{"formula": "film of NdTe(100) on TiGe2(111)", "xc": "r2SCAN+rVV10", "work per unit area to separate the interface into two free surfaces [J/m2]": 1.30, "shortest nearest-neighbour distance across the interface [angstrom]": 2.85, "Φ(NdTe) − Φ(TiGe2) [eV]": -1.49}
{"formula": "Fe(110) on top of anti-anatase-type Mo2N(101)", "xc": "r2SCAN+rVV10", "remark": "this method failed its lab check", "reversible work per unit area to separate the interface into two free surfaces [J/m2]": 4.08, "adhesion energy Wad (capped at twice the metal's surface energy) [J/m2]": 4.08, "wetting angle [deg]": 64}
{"formula": "film of ZrAl3(001) on InSb(100)", "xc": "r2SCAN+rVV10", "remark": "this method failed a lab check: work of separation", "work per unit area to separate the interface into two free surfaces [J/m2]": 1.90}
{"formula": "film of Ti2AlN(0001) on ZrSi2(010)", "xc": "r2SCAN+rVV10", "work per unit area to separate the interface into two free surfaces [J/m2]": 5.38, "shortest nearest-neighbour distance across the interface [angstrom]": 2.56, "Φ(Ti2AlN) − Φ(ZrSi2) [eV]": -0.52}
{"formula": "film of TeO2(110) on YF3(101)", "xc": "r2SCAN+rVV10", "work per unit area to separate the interface into two free surfaces [J/m2]": 0.50, "shortest nearest-neighbour distance across the interface [angstrom]": 2.28, "dipole potential step across the interface [eV]": -0.50}
{"formula": "F-43m AlAs(110) on Cc Cu2SnS3(010)", "xc": "r2SCAN+rVV10", "work per unit area to separate the interface into two free surfaces [J/m2]": 1.76, "shortest nearest-neighbour distance across the interface [angstrom]": 2.29, "dipole potential step across the interface [eV]": -0.45}
{"formula": "film of TiO2(110) [P4_2/mnm] on BaAl2Te4(100)", "xc": "r2SCAN+rVV10", "work per unit area to separate the interface into two free surfaces [J/m2]": 0.25, "shortest nearest-neighbour distance across the interface [angstrom]": 2.88, "dipole potential step across the interface [eV]": -0.24}
{"formula": "film of BaO(100) on GaP(100)", "xc": "r2SCAN+rVV10", "work per unit area to separate the interface into two free surfaces [J/m2]": 1.23, "shortest nearest-neighbour distance across the interface [angstrom]": 1.91, "dipole potential step across the interface [eV]": -3.14}
{"formula": "film of TiB2(10-12) on AgCd2GaS4(100)", "xc": "r2SCAN+rVV10", "remark": "this method failed a lab check: work of separation", "work per unit area to separate the interface into two free surfaces [J/m2]": 2.37}
{"formula": "film of CuAl(001) on RhSi(110)", "xc": "r2SCAN+rVV10", "work per unit area to separate the interface into two free surfaces [J/m2]": 2.65, "shortest nearest-neighbour distance across the interface [angstrom]": 2.26, "Φ(CuAl) − Φ(RhSi) [eV]": -0.68}
{"formula": "film of Ti2GaN(0001) on CuGaSe2(110)", "xc": "r2SCAN+rVV10", "remark": "this method failed a lab check: work of separation", "work per unit area to separate the interface into two free surfaces [J/m2]": 2.87}
{"formula": "film of ScTaO4(010) on KCl(100)", "xc": "r2SCAN+rVV10", "work per unit area to separate the interface into two free surfaces [J/m2]": 0.38, "shortest nearest-neighbour distance across the interface [angstrom]": 2.64, "dipole potential step across the interface [eV]": 0.78}
{"formula": "film of SrNb2O6(010) on cubic ZnS(110)", "xc": "r2SCAN+rVV10", "work per unit area to separate the interface into two free surfaces [J/m2]": 0.55, "shortest nearest-neighbour distance across the interface [angstrom]": 2.02, "dipole potential step across the interface [eV]": -0.86}
{"formula": "P6/mmm NbAu2(10-10) on P63/mmc Ta2GaC(0001)", "xc": "r2SCAN+rVV10", "work per unit area to separate the interface into two free surfaces [J/m2]": 5.08, "shortest nearest-neighbour distance across the interface [angstrom]": 2.76, "Φ(NbAu2) − Φ(Ta2GaC) [eV]": -0.93}
{"formula": "film of ScAl3N4(010) [wurtzite (11-20)] on Ga2AsP(100) [zincblende (110)]", "xc": "r2SCAN+rVV10", "work per unit area to separate the interface into two free surfaces [J/m2]": 1.28, "shortest nearest-neighbour distance across the interface [angstrom]": 1.76, "dipole potential step across the interface [eV]": -1.14}
{"formula": "film of CoSi2(111) on MgAu(110)", "xc": "r2SCAN+rVV10", "work per unit area to separate the interface into two free surfaces [J/m2]": 2.24, "shortest nearest-neighbour distance across the interface [angstrom]": 2.42, "Φ(CoSi2) − Φ(MgAu) [eV]": 1.05}
{"formula": "film of Ge(110) on Ga2AsP(100) [zincblende (110)], coincidence cell 3", "xc": "r2SCAN+rVV10", "reversible work per unit area to separate the interface into two free surfaces [J/m2]": 1.56, "smallest atom-to-atom distance between the two slabs [angstrom]": 2.39, "potential energy step across the interfacial dipole layer [eV]": 0.04}
{"formula": "TiAl(101) on top of rutile-type IrO2(100)", "xc": "r2SCAN+rVV10", "remark": "this method failed its lab check", "reversible work per unit area to separate the interface into two free surfaces [J/m2]": 5.59, "adhesion energy Wad (capped at twice the metal's surface energy) [J/m2]": 4.09, "wetting angle [deg]": 0}
{"formula": "Co(0001) on top of rock salt-type NaCl(110)", "xc": "r2SCAN+rVV10", "remark": "this method failed a lab check: a work of adhesion's change between two substrates", "reversible work per unit area to separate the interface into two free surfaces [J/m2]": 0.62, "adhesion energy Wad (capped at twice the metal's surface energy) [J/m2]": 0.62, "wetting angle [deg]": 139}
{"formula": "film of LaOS(111) on InGaP2(100) [zincblende (110)]", "xc": "r2SCAN+rVV10", "work per unit area to separate the interface into two free surfaces [J/m2]": 0.57, "shortest nearest-neighbour distance across the interface [angstrom]": 2.17, "dipole potential step across the interface [eV]": -1.61}
{"formula": "film of TaO2(110) on CrSb(0001)", "xc": "r2SCAN+rVV10", "work per unit area to separate the interface into two free surfaces [J/m2]": 1.73, "shortest nearest-neighbour distance across the interface [angstrom]": 1.99, "Φ(TaO2) − Φ(CrSb) [eV]": 0.39}
{"formula": "I-42d CdSnAs2(110) on Fm-3m BaS(100)", "xc": "r2SCAN+rVV10", "work per unit area to separate the interface into two free surfaces [J/m2]": 0.51, "shortest nearest-neighbour distance across the interface [angstrom]": 2.60, "dipole potential step across the interface [eV]": 1.80}
{"formula": "film of Mn3Ga(112) on Ag4SiO4(110)", "xc": "r2SCAN+rVV10", "remark": "this method failed a lab check: work of separation", "work per unit area to separate the interface into two free surfaces [J/m2]": 2.45}
{"formula": "In(101) on La2SiO5(100) (X1 oxyorthosilicate structure)", "xc": "r2SCAN+rVV10", "remark": "this method failed a lab check: a work of adhesion's change between two substrates", "reversible work per unit area to separate the interface into two free surfaces [J/m2]": 0.86, "adhesion energy Wad (capped at twice the metal's surface energy) [J/m2]": 0.86}
{"formula": "I-42d CdSiAs2(110) on I-42d AgInS2(110)", "xc": "r2SCAN+rVV10", "reversible work per unit area to separate the interface into two free surfaces [J/m2]": 1.35, "smallest atom-to-atom distance between the two slabs [angstrom]": 2.19, "potential energy step across the interfacial dipole layer [eV]": -0.28}
{"formula": "Sb(0001) on top of rhombohedral perovskite-type LaAlO3(10−14)", "xc": "r2SCAN+rVV10", "remark": "this method failed a lab check: a work of adhesion's change between two substrates", "reversible work per unit area to separate the interface into two free surfaces [J/m2]": 0.39, "adhesion energy Wad (capped at twice the metal's surface energy) [J/m2]": 0.39}
{"formula": "film of CaTe(100) on HfS2(0001)", "xc": "r2SCAN+rVV10", "work per unit area to separate the interface into two free surfaces [J/m2]": 0.28, "shortest nearest-neighbour distance across the interface [angstrom]": 3.26, "dipole potential step across the interface [eV]": -0.37}
{"formula": "film of MgGeO3(110) on RbLaSe2(0001)", "xc": "r2SCAN+rVV10", "work per unit area to separate the interface into two free surfaces [J/m2]": 0.32, "shortest nearest-neighbour distance across the interface [angstrom]": 2.80, "dipole potential step across the interface [eV]": 1.52}
{"formula": "film of LiPb(11-20) on cubic GaN(110)", "xc": "r2SCAN+rVV10", "remark": "this method failed a lab check: work of separation", "work per unit area to separate the interface into two free surfaces [J/m2]": 1.33}
{"formula": "Cd(0001) on top of ruthenium diboride-type OsB2(210)", "xc": "r2SCAN+rVV10", "reversible work per unit area to separate the interface into two free surfaces [J/m2]": 1.75, "adhesion energy Wad (capped at twice the metal's surface energy) [J/m2]": 0.92, "wetting angle [deg]": 0, "separation between the metal and substrate slabs [angstrom]": 1.63}
{"formula": "film of VN(100) on AgCuS(010)", "xc": "r2SCAN+rVV10", "remark": "this method failed a lab check: work of separation", "work per unit area to separate the interface into two free surfaces [J/m2]": 0.75}
{"formula": "film of hexagonal NbN(10-10) on TiRu(110)", "xc": "r2SCAN+rVV10", "work per unit area to separate the interface into two free surfaces [J/m2]": 3.99, "shortest nearest-neighbour distance across the interface [angstrom]": 1.92, "Φ(NbN) − Φ(TiRu) [eV]": 0.79}